According to harmonic transition-state theory on RPBE//rev-vdW-DF2, the dissociation of adsorbed Ta(CH3O)2N to adsorbed Ta(CH3O)N and CH3O on N-terminated ε-TaN(10-11) (remark: an earlier saddle may be higher) has a lg(k_fwd/s⁻¹) at 200 °C of 4.1, a lg(k_fwd/s⁻¹) at 300 °C of 5.8, a lg(k_fwd/s⁻¹) at 400 °C of 6.9 and a log10 k_b (s⁻¹ per site, unit coverages) at 300 °C of 6.3. At the harmonic transition-state theory on RPBE//rev-vdW-DF2 level, the reaction Mo((CH3)3CN)(N(CH3)2)2* → Mo((CH3)3CN)(N(CH3)2)* + N(CH3)2* on Mo(111) shows a lg(k_fwd/s⁻¹) at 200 °C of 7.6, a lg(k_fwd/s⁻¹) at 300 °C of 8.5, a lg(k_fwd/s⁻¹) at 400 °C of 9.1 and a log10 k_b (s⁻¹ per site, unit coverages) at 300 °C of 4.3. At the harmonic transition-state theory on optB88-vdW//rev-vdW-DF2 level, the reaction cyclo[C(CH2CH3)CH2CH2CH2CH]* → cyclo[C(CH2CH3)CH2CH2CHCH]* + H* on Al/Co-terminated CoAl(110) (remark: the same calculation in rev-vdW-DF2 missed its lab check on barriers) shows a lg(k_fwd/s⁻¹) at 200 °C of 10.9, a lg(k_fwd/s⁻¹) at 300 °C of 11.2, a lg(k_fwd/s⁻¹) at 400 °C of 11.5, a log10 k_b (s⁻¹ per site, unit coverages) at 300 °C of 6.4 and a log10 of the fraction of gas-phase collisions with the surface that lead to reaction at 300 °C of 0.0. According to harmonic transition-state theory on optB88-vdW//rev-vdW-DF2, the conversion of Ta(N(CH3)2) to Ta plus N(CH3)2 (all adsorbed) on an Al3Ta(110) slab terminated by Al atoms (remark: the same calculation in rev-vdW-DF2 missed its lab check on barriers; no saddle was found on the path) has a lg(k_fwd/s⁻¹) at 200 °C of 6.4, a lg(k_fwd/s⁻¹) at 300 °C of 7.4, a lg(k_fwd/s⁻¹) at 400 °C of 8.2 and a log10 k_b (s⁻¹ per site, unit coverages) at 300 °C of 11.8. According to harmonic transition-state theory on optB88-vdW//rev-vdW-DF2, the dissociation of adsorbed OBO into adsorbed BO and O on Ir(211) (remark: the same calculation in rev-vdW-DF2 missed its lab check on barriers; the barrier may be too low, as DFT didn't follow the whole path) has a lg(k_fwd/s⁻¹) at 200 °C of 0.1, a lg(k_fwd/s⁻¹) at 300 °C of 2.2, a lg(k_fwd/s⁻¹) at 400 °C of 3.7 and a log10 k_b (s⁻¹ per site, unit coverages) at 300 °C of 5.6. At the harmonic transition-state theory on RPBE//rev-vdW-DF2 level, the reaction CN* → C* + N* on Si-terminated MnP-type RhSi(011) (axes b < a < c) (remark: the barrier may be too low, as DFT didn't follow the whole path) shows a lg(k_fwd/s⁻¹) at 200 °C of -28.7, a lg(k_fwd/s⁻¹) at 300 °C of -21.7, a lg(k_fwd/s⁻¹) at 400 °C of -16.8 and a log10 k_b (s⁻¹ per site, unit coverages) at 300 °C of -0.8. According to harmonic transition-state theory on optB88-vdW//rev-vdW-DF2, the dissociation of adsorbed CH3NCCH into adsorbed CH2NCCH and H on Ru(10-11) (remark: the same calculation in rev-vdW-DF2 missed its lab check on barriers) has a lg(k_fwd/s⁻¹) at 200 °C of 5.4, a lg(k_fwd/s⁻¹) at 300 °C of 6.6, a lg(k_fwd/s⁻¹) at 400 °C of 7.5 and a log10 k_b (s⁻¹ per site, unit coverages) at 300 °C of 6.7. At the harmonic transition-state theory on rev-vdW-DF2 level, the reaction Al(acac)(CH3)* → Al(acac)* + CH3* on Rh(111) (acac: acetylacetonate) (remark: this method missed its lab check on barriers) shows a lg(k_fwd/s⁻¹) at 200 °C of 5.5, a lg(k_fwd/s⁻¹) at 300 °C of 6.7, a lg(k_fwd/s⁻¹) at 400 °C of 7.5 and a log10 k_b (s⁻¹ per site, unit coverages) at 300 °C of 8.0. According to harmonic transition-state theory on r2SCAN+rVV10//rev-vdW-DF2, the reaction SiH* → H* + Si* on Si-terminated C54-TiSi2(111) (remark: the same calculation in rev-vdW-DF2 missed its lab check on barriers) has a lg(k_fwd/s⁻¹) at 200 °C of 9.5, a lg(k_fwd/s⁻¹) at 300 °C of 10.1 and a lg(k_fwd/s⁻¹) at 400 °C of 10.6. According to harmonic transition-state theory on r2SCAN+rVV10//rev-vdW-DF2, the decomposition of chemisorbed or physisorbed AlH(CH2CHCH2) to surface-bound Al(CH2CHCH2) and H on Al/Rh-terminated RhAl(110) (remark: the same calculation in rev-vdW-DF2 missed its lab check on barriers) has a lg(k_fwd/s⁻¹) at 200 °C of 12.9, a lg(k_fwd/s⁻¹) at 300 °C of 12.9, a lg(k_fwd/s⁻¹) at 400 °C of 12.9 and a log10 k_b (s⁻¹ per site, unit coverages) at 300 °C of 12.4. At the harmonic transition-state theory on optB88-vdW//rev-vdW-DF2 level, the reaction SiHBr2* → SiBr2* + H* on Si-terminated hexagonal MoSi2(10-11) (remark: the same calculation in rev-vdW-DF2 missed its lab check on barriers; the surface itself rearranges; no saddle, as the path falls straight to the products) shows a lg(k_fwd/s⁻¹) at 200 °C of 13.0, a lg(k_fwd/s⁻¹) at 300 °C of 13.0 and a lg(k_fwd/s⁻¹) at 400 °C of 12.9. According to harmonic transition-state theory on r2SCAN+rVV10//rev-vdW-DF2, the reaction TiCpCl3* + AlH(CH3)2* → TiCpCl2* + AlH(CH3)2Cl* on Al-terminated Al3Ti(110) (remark: the same calculation in rev-vdW-DF2 missed its lab check on barriers; may include the slab's own magnetism) has a log₁₀(k_1/s⁻¹), forward step, per site with θ = 1 for each adsorbed reactant, T = 200 °C of 9.7, a log₁₀(k_1/s⁻¹), forward step, per site with θ = 1 for each adsorbed reactant, T = 300 °C of 9.9, a log₁₀(k_1/s⁻¹), forward step, per site with θ = 1 for each adsorbed reactant, T = 400 °C of 10.0 and a log10 k_b (s⁻¹ per site, unit coverages) at 300 °C of 2.4. At the harmonic transition-state theory on optB88-vdW//rev-vdW-DF2 level, W(OH)Cl4* dissociation into WCl4* and OH* on W(110) (remark: the same calculation in rev-vdW-DF2 missed its lab check on barriers) shows a lg(k_fwd/s⁻¹) at 200 °C of 11.6, a lg(k_fwd/s⁻¹) at 300 °C of 11.9, a lg(k_fwd/s⁻¹) at 400 °C of 12.1 and a log10 k_b (s⁻¹ per site, unit coverages) at 300 °C of 7.1. According to harmonic transition-state theory on RPBE//rev-vdW-DF2, the reaction AlH(CH3)2Br* + ScBr2* → Al(CH3)2Br* + ScHBr2* on the Al/Sc-terminated Al3Sc(111) surface (remark: the saddle is only one stage's, and another may be higher; the barrier may be too low, as DFT didn't follow the whole path; DFT didn't follow the whole path) has a log₁₀(k_1/s⁻¹), forward step, per site with θ = 1 for each adsorbed reactant, T = 200 °C of 11.3, a log₁₀(k_1/s⁻¹), forward step, per site with θ = 1 for each adsorbed reactant, T = 300 °C of 11.5, a log₁₀(k_1/s⁻¹), forward step, per site with θ = 1 for each adsorbed reactant, T = 400 °C of 11.7 and a log10 k_b (s⁻¹ per site, unit coverages) at 300 °C of 10.6. At the harmonic transition-state theory on r2SCAN+rVV10//rev-vdW-DF2 level, the reaction Ti(NH3)* → Ti(NH2)* + H* on N/Ti-terminated TiN(100) (remark: the same calculation in rev-vdW-DF2 missed its lab check on barriers; the barrier may be too low, as DFT didn't follow the whole path) shows a lg(k_fwd/s⁻¹) at 200 °C of 11.3, a lg(k_fwd/s⁻¹) at 300 °C of 11.6, a lg(k_fwd/s⁻¹) at 400 °C of 11.8 and a log10 k_b (s⁻¹ per site, unit coverages) at 300 °C of 3.8. According to harmonic transition-state theory on RPBE//rev-vdW-DF2, *Ni(CO)4 → *Ni(CO)3 + *CO on the Si-terminated (111) facet of NiSi2 (remark: the reactant is unbound in this method, so this means little) has a lg(k_fwd/s⁻¹) at 200 °C of 1.6, a lg(k_fwd/s⁻¹) at 300 °C of 3.4 and a lg(k_fwd/s⁻¹) at 400 °C of 4.6. According to harmonic transition-state theory on rev-vdW-DF2, the reaction Mo(HN(CH3)2)(N(CH3)2)2(NH)* → Mo(N(CH3)2)2(NH)* + HN(CH3)2* on Mo/N-terminated β-Mo2N(001) (remark: this method missed its lab check on barriers; the barrier may be too low, as DFT didn't follow the whole path) has a lg(k_fwd/s⁻¹) at 200 °C of 5.5, a lg(k_fwd/s⁻¹) at 300 °C of 7.1, a lg(k_fwd/s⁻¹) at 400 °C of 8.2 and a log10 k_b (s⁻¹ per site, unit coverages) at 300 °C of 3.6. According to harmonic transition-state theory on rev-vdW-DF2, SiH2(CH3)2* dissociation into SiH2CH3* and CH3* on Cu(111) (remark: this method missed its lab check on barriers; only an estimate, as no saddle converged) has a lg(k_fwd/s⁻¹) at 200 °C of 2.1, a lg(k_fwd/s⁻¹) at 300 °C of 4.0, a lg(k_fwd/s⁻¹) at 400 °C of 5.3, a log10 k_b (s⁻¹ per site, unit coverages) at 300 °C of 8.4 and a log10 of the fraction of gas-phase collisions with the surface that lead to reaction at 300 °C of -7.7. At the harmonic transition-state theory on r2SCAN+rVV10//rev-vdW-DF2 level, the elementary step CH3C(CH)N* + * → CH3CCH* + N* on Mo3Si(110) with Si termination (remark: the same calculation in rev-vdW-DF2 missed its lab check on barriers) shows a lg(k_fwd/s⁻¹) at 200 °C of -2.2, a lg(k_fwd/s⁻¹) at 300 °C of 0.5, a lg(k_fwd/s⁻¹) at 400 °C of 2.4 and a log10 k_b (s⁻¹ per site, unit coverages) at 300 °C of 7.6. According to harmonic transition-state theory on r2SCAN+rVV10//rev-vdW-DF2, the reaction RuCp2* → Ru(cyclo[CCHCHCHCH])(Cp)* + H* on Al-terminated RuAl(100) precovered with 5.0 C2H5 per nm² (1.61 nm² cell) (remark: the same calculation in rev-vdW-DF2 missed its lab check on clean surfaces' barriers; may be too fast, as any rise to the separated fragments isn't counted) has a lg(k_fwd/s⁻¹) at 200 °C of -7.5, a lg(k_fwd/s⁻¹) at 300 °C of -4.1, a lg(k_fwd/s⁻¹) at 400 °C of -1.7 and a log10(reaction probability per collision from the gas) at 300 °C, site blocking by the layer ignored of -16.1. At the harmonic transition-state theory on RPBE//rev-vdW-DF2 level, cyclo[CH(SiI)CHCHCHCH]* ⟶ (Cp)* + SiI* on NiSi(111) with mixed Ni/Si termination (remark: the barrier may be too low, as DFT didn't follow the whole path) shows a lg(k_fwd/s⁻¹) at 200 °C of 9.9, a lg(k_fwd/s⁻¹) at 300 °C of 10.7, a lg(k_fwd/s⁻¹) at 400 °C of 11.2 and a log10 k_b (s⁻¹ per site, unit coverages) at 300 °C of 1.7. According to harmonic transition-state theory on rev-vdW-DF2, *SiH3N(CH3)2 → *N(CH3)2 + *SiH3 on the Si-terminated (10-12) facet of NbSi2 (remark: this method missed its lab check on barriers; the saddle has no imaginary mode on a rigid slab; it probably has a faster way to split) has a lg(k_fwd/s⁻¹) at 200 °C of 10.2, a lg(k_fwd/s⁻¹) at 300 °C of 10.7, a lg(k_fwd/s⁻¹) at 400 °C of 11.0, a log10 k_b (s⁻¹ per site, unit coverages) at 300 °C of 7.9 and a log10 of the fraction of gas-phase collisions with the surface that lead to reaction at 300 °C of 0.0. At the harmonic transition-state theory on RPBE//rev-vdW-DF2 level, the decomposition of chemisorbed or physisorbed PF2 to surface-bound PF and F on Co/Si-terminated CoSi(100) shows a lg(k_fwd/s⁻¹) at 200 °C of 9.3, a lg(k_fwd/s⁻¹) at 300 °C of 10.0, a lg(k_fwd/s⁻¹) at 400 °C of 10.5 and a log10 k_b (s⁻¹ per site, unit coverages) at 300 °C of 5.9. At the harmonic transition-state theory on optB88-vdW//rev-vdW-DF2 level, H2(a) → 2 H(a) on IrSi(011) (Si termination, b < a < c) (remark: the same calculation in rev-vdW-DF2 missed its lab check on barriers; the saddle is mainly another motion than the bond's breaking) shows a lg(k_fwd/s⁻¹) at 200 °C of 6.4, a lg(k_fwd/s⁻¹) at 300 °C of 7.1, a lg(k_fwd/s⁻¹) at 400 °C of 7.7, a log10 k_b (s⁻¹ per site, unit coverages) at 300 °C of 5.7 and a log10 of the fraction of gas-phase collisions with the surface that lead to reaction at 300 °C of -4.5.